Calculated properties

Zn diffusion along the Σ17 (410)[001] symmetric tilt grain boundary in fcc Cu by RPBE (remark: the same calculation in r2SCAN missed its lab check; may depend on the cell's width) -> migration energy of the Zn interstitial or interstitialcy along [1-40] 1.05 eV